Calculated properties

Compound  Space group  Case  Method  Remark  Result
In3GaSeS3  Pm  -  PBE+D3(BJ)  doubtful  total (electronic + ionic) dielectric constant 10.2
NbSiC2  P63mc  (10-10) surface, 5.5 Å film  LDA  -  E_surf 1.90 J/m²
Ga₆P₂AsSb₃  Pm, #6  neutral Ga_{P} center (site 1 of 2), 24-atom simulation cell  PBE+D3(BJ)  -  calculated HOMO-LUMO energy gap ΔE_HL 0.000 eV
(111) HfRh₃ surface  Pm-3m, #221  slab thickness = 11.2 Å  r2SCAN  -  vacuum work function 4.53 eV